Computed values

Hg<sub>6</sub>SSe<sub>2</sub>Te<sub>3</sub> (P1, #1) by r2SCAN => length of lattice vector a 4.468 angstrom, lattice constant b 8.959 angstrom, lattice parameter c 10.03 angstrom